Calculated properties

r²SCAN predicts that Ti2VPdN in P4/mmm has a bulk elastic modulus of 198 GPa.

r2SCAN+rVV10 gives Pd₂PtSe₆ in #12 a bulk elastic modulus of 36 GPa.

r²SCAN predicts that Ti₂CuZn₆ in #65 has a bulk elastic modulus of 106 GPa.

r²SCAN predicts that Ca2Rh3Pt in R-3m has a bulk elastic modulus of 141 GPa.

r²SCAN gives MnFe₁₄Co in #65 a bulk elastic modulus of 170 GPa.

r²SCAN gives MnPd9Al2 in P4/mmm a bulk elastic modulus of 175 GPa.

r²SCAN predicts that W2Mo in Fmmm has a bulk elastic modulus of 304 GPa.

r²SCAN gives Cu₂ZnF₆ in #58 a bulk elastic modulus of 59 GPa.

r²SCAN gives LiSnF₅ in #15 a bulk elastic modulus of 20 GPa.

r²SCAN gives Y₃Rh₉Ga₃Si₂ in #189 a bulk elastic modulus of 170 GPa.

r²SCAN predicts that CaBi2F8 in I4/mmm has a bulk elastic modulus of 67 GPa.

r²SCAN gives Ca2YRuO6 in P21/c a bulk elastic modulus of 153 GPa.

r²SCAN gives PdZn8 in I4/mmm a bulk elastic modulus of 112 GPa.

r²SCAN gives PbTa2V2O11 in R-3m a bulk elastic modulus of 107 GPa.

r²SCAN predicts that La₄Ni₃Pt in #25 has a bulk elastic modulus of 63 GPa.

r²SCAN predicts that Ca₂BiF in #129 has a bulk elastic modulus of 48 GPa.